Computed values

Within a collision-limit estimate on ωB97M(2)//PBE0-D3(BJ) with Lindemann falloff, the gas-phase reaction Al(CH3)Cl2 → AlCl2 + CH3 (remark: not checked against measurements) is found to have a log10 of an upper bound on the rate constant in s⁻¹ at 300 °C, in 100 Pa of N2 of -14.5.
the gas-phase reaction Al(CH3)ClF → Al(CH3)Cl + F was studied in a collision-limit estimate on ωB97M(2)//PBE0-D3(BJ) with Lindemann falloff (remark: not checked against measurements), where its log10 of an upper bound on the rate constant in s⁻¹ at 300 °C, in 100 Pa of N2 equals -42.5.
the gas-phase reaction SiH3OC(CF3)(CHC(CF3)(O)) → SiH2OC(CF3)(CHC(CF3)(O)) + H was studied in a collision-limit estimate on CCSD(T)//PBE0-D3(BJ) with Lindemann falloff (remark: not checked against measurements), where its log10 of an upper bound on the rate constant in s⁻¹ at 300 °C, in 100 Pa of N2 equals 0.2.
the gas-phase reaction SiBrI3 → SiI3 + Br was studied in a collision-limit estimate on ωB97M(2)//PBE0-D3(BJ) with Lindemann falloff (remark: not checked against measurements), where its log10 of an upper bound on the rate constant in s⁻¹ at 300 °C, in 100 Pa of N2 equals -15.6.
Within a collision-limit estimate on ωB97M(2)//PBE0-D3(BJ) with Lindemann falloff, the gas-phase reaction ZrI4 → ZrI3 + I (remark: not checked against measurements) is found to have a log10 of an upper bound on the rate constant in s⁻¹ at 300 °C, in 100 Pa of N2 of -13.7.
the gas-phase reaction AlH2(CH3CH(CH3)O) → AlH3 + CH3C(CH3)O was studied in transition-state theory on ωB97M(2)//PBE0-D3(BJ) with Lindemann falloff (remark: the same calculation in ωB97M-V missed its lab check on main-group rates; the saddle lies below the separated products), where its log10 of an upper bound on the rate constant in s⁻¹ at 300 °C, in 100 Pa of N2 equals 0.7.
Within a collision-limit estimate on ωB97M-V//PBE0-D3(BJ) with Lindemann falloff, the gas-phase reaction ZrBr4 → ZrBr3 + Br (remark: not checked against measurements) is found to have a log10 of an upper bound on the rate constant in s⁻¹ at 300 °C, in 100 Pa of N2 of -18.9.
Within a collision-limit estimate on ωB97M-V//PBE0-D3(BJ) with Lindemann falloff, the gas-phase reaction Ru(cymene)(chd) → Ru(cyclo[C(CH3)CHCHC(CHCH3)CHCH])(chd) + CH3 (chd: 1,3-cyclohexadiene, cymene: p-cymene) (remark: not checked against measurements) is found to have a log10 of an upper bound on the rate constant in s⁻¹ at 300 °C, in 100 Pa of N2 of -10.9.
the gas-phase reaction MoHCp(CO)3 → MoH(CO)3 + Cp was studied in a collision-limit estimate on ωB97M-V//PBE0-D3(BJ) with Lindemann falloff (remark: not checked against measurements), where its log10 of an upper bound on the rate constant in s⁻¹ at 300 °C, in 100 Pa of N2 equals -24.3.
Within a collision-limit estimate on ωB97M(2)//PBE0-D3(BJ) with Lindemann falloff, the gas-phase reaction Al(CH3)2Br → Al(CH3)Br + CH3 (remark: not checked against measurements) is found to have a log10 of an upper bound on the rate constant in s⁻¹ at 300 °C, in 100 Pa of N2 of -13.9.
Within a collision-limit estimate on ωB97M(2)//PBE0-D3(BJ) with Lindemann falloff, the gas-phase reaction Ni(CH2CHCH2)Cp → Ni(CH2CHCH2) + Cp (remark: not checked against measurements; far from the other functionals) is found to have a log10 of an upper bound on the rate constant in s⁻¹ at 300 °C, in 100 Pa of N2 of -23.7.
the gas-phase reaction AlBr → Al + Br was studied in a collision-limit estimate on r2SCAN-D4//PBE0-D3(BJ) with Lindemann falloff (remark: not checked against measurements), where its log10 of an upper bound on the rate constant in s⁻¹ at 300 °C, in 100 Pa of N2 equals -32.5.
the gas-phase reaction Hdmpd → dmpd + H (Hdmpd: 2,4-dimethyl-1,3-pentadiene, dmpd: 2,4-dimethylpentadienyl) was studied in a collision-limit estimate on PBE0-D3(BJ) with Lindemann falloff (remark: not checked against measurements), where its log10 of an upper bound on the rate constant in s⁻¹ at 300 °C, in 100 Pa of N2 equals -14.3.
Within a collision-limit estimate on ωB97M-V//PBE0-D3(BJ) with Lindemann falloff, the gas-phase reaction Al(CH3CH(CH2)CH3)2(EtCp) → Al(CH3CH(CH2)CH3)2 + EtCp (remark: not checked against measurements) is found to have a log10 of an upper bound on the rate constant in s⁻¹ at 300 °C, in 100 Pa of N2 of -10.9.
Within a collision-limit estimate on CCSD(T)//PBE0-D3(BJ) with Lindemann falloff, the gas-phase reaction AlBr2Cl → AlBr2 + Cl (remark: not checked against measurements) is found to have a log10 of an upper bound on the rate constant in s⁻¹ at 300 °C, in 100 Pa of N2 of -29.0.
the gas-phase reaction Al(N(CH3)2)2(dmap) → Al(N(CH3)2)(dmap) + N(CH3)2 (dmap: 1-dimethylamino-2-propoxide) was studied in a collision-limit estimate on PBE0-D3(BJ) with Lindemann falloff (remark: not checked against measurements), where its log10 of an upper bound on the rate constant in s⁻¹ at 300 °C, in 100 Pa of N2 equals -13.8.
Within a collision-limit estimate on CCSD(T)//PBE0-D3(BJ) with Lindemann falloff, the gas-phase reaction Al(C2H5)2Cl → Al(C2H5)2 + Cl (remark: not checked against measurements) is found to have a log10 of an upper bound on the rate constant in s⁻¹ at 300 °C, in 100 Pa of N2 of -29.5.
Within a collision-limit estimate on ωB97M-V//PBE0-D3(BJ) with Lindemann falloff, the gas-phase reaction Al(C2H5)2(CH3) → Al(C2H5)2 + CH3 (remark: not checked against measurements) is found to have a log10 of an upper bound on the rate constant in s⁻¹ at 300 °C, in 100 Pa of N2 of -14.7.
Within a collision-limit estimate on PBE0-D3(BJ) with Lindemann falloff, the gas-phase reaction Zn(C2H5)Br → Zn(C2H5) + Br (remark: not checked against measurements) is found to have a log10 of an upper bound on the rate constant in s⁻¹ at 300 °C, in 100 Pa of N2 of -18.8.
the gas-phase reaction CFCOH → CFCO + H was studied in a collision-limit estimate on ωB97M-V//PBE0-D3(BJ) with Lindemann falloff (remark: not checked against measurements), where its log10 of an upper bound on the rate constant in s⁻¹ at 300 °C, in 100 Pa of N2 equals -11.3.
the gas-phase reaction IrF6 → IrF5 + F was studied in a collision-limit estimate on CCSD(T)//PBE0-D3(BJ) with Lindemann falloff (remark: not checked against measurements), where its log10 of an upper bound on the rate constant in s⁻¹ at 300 °C, in 100 Pa of N2 equals -8.0.
Within a collision-limit estimate on PBE0-D3(BJ) with Lindemann falloff, the gas-phase reaction Al(CH3CH(CH3)O)Cl2 → Al(CH3CHO)Cl2 + CH3 (remark: not checked against measurements) is found to have a log10 of an upper bound on the rate constant in s⁻¹ at 300 °C, in 100 Pa of N2 of -12.3.
the gas-phase reaction CH2CHCHCH2 → CH2CHCHCH + H was studied in a collision-limit estimate on PBE0-D3(BJ) with Lindemann falloff (remark: not checked against measurements), where its log10 of an upper bound on the rate constant in s⁻¹ at 300 °C, in 100 Pa of N2 equals -24.1.
the gas-phase reaction MoH2Cp2 → MoH2Cp + Cp was studied in a collision-limit estimate on r2SCAN-D4//PBE0-D3(BJ) with Lindemann falloff (remark: not checked against measurements; a ground state's spin is unsure; the products need a change of spin), where its log10 of an upper bound on the rate constant in s⁻¹ at 300 °C, in 100 Pa of N2 equals -19.6.
Within a collision-limit estimate on PBE0-D3(BJ) with Lindemann falloff, the gas-phase reaction Al(CH3O)Cl2 → Al(CH3O)Cl + Cl (remark: not checked against measurements) is found to have a log10 of an upper bound on the rate constant in s⁻¹ at 300 °C, in 100 Pa of N2 of -26.4.
the gas-phase reaction Al(CH3CH(CH2)CH3)2F → Al(CH3CH(CH2)CH3)F + CH3CH(CH2)CH3 was studied in a collision-limit estimate on CCSD(T)//PBE0-D3(BJ) with Lindemann falloff (remark: not checked against measurements), where its log10 of an upper bound on the rate constant in s⁻¹ at 300 °C, in 100 Pa of N2 equals -9.7.
the gas-phase reaction CH3CH2CH3 → C2H5 + CH3 was studied in a collision-limit estimate on CCSD(T)//PBE0-D3(BJ) with Lindemann falloff (remark: not checked against measurements), where its log10 of an upper bound on the rate constant in s⁻¹ at 300 °C, in 100 Pa of N2 equals -14.1.
Within a collision-limit estimate on r2SCAN-D4//PBE0-D3(BJ) with Lindemann falloff, the gas-phase reaction BH2OCH(CH2N(CH3)2)(CH3) → BH2OCHCH2N(CH3)2 + CH3 (remark: not checked against measurements) is found to have a log10 of an upper bound on the rate constant in s⁻¹ at 300 °C, in 100 Pa of N2 of -8.9.
the gas-phase reaction MoOI3 → MoOI2 + I was studied in a collision-limit estimate on ωB97M-V//PBE0-D3(BJ) with Lindemann falloff (remark: not checked against measurements; unsure, as CCSD(T) disagrees), where its log10 of an upper bound on the rate constant in s⁻¹ at 300 °C, in 100 Pa of N2 equals -2.1.
Within transition-state theory on r2SCAN-D4//PBE0-D3(BJ) with Lindemann falloff, the gas-phase reaction Ru(Me-amd)2(CO)2 → RuH(Me-amd)(CO)2 + CH3NC(CH3)NCH2 (Me-amd: N,N'-dimethylacetamidinate) (remark: the same calculation in ωB97M-V missed its lab check on main-group rates; the saddle lies below the separated products; a bond opens before this saddle, over an unknown barrier) is found to have a log10 of an upper bound on the rate constant in s⁻¹ at 300 °C, in 100 Pa of N2 of 2.1.
the gas-phase reaction Al(CH3CH(CH2)CH3)Br2 → Al(CH3CHCH2)Br2 + CH3 was studied in a collision-limit estimate on r2SCAN-D4//PBE0-D3(BJ) with Lindemann falloff (remark: not checked against measurements), where its log10 of an upper bound on the rate constant in s⁻¹ at 300 °C, in 100 Pa of N2 equals -7.4.
the gas-phase reaction AlH2(MeCp) → AlH(MeCp) + H was studied in a collision-limit estimate on ωB97M(2)//PBE0-D3(BJ) with Lindemann falloff (remark: not checked against measurements), where its log10 of an upper bound on the rate constant in s⁻¹ at 300 °C, in 100 Pa of N2 equals -14.0.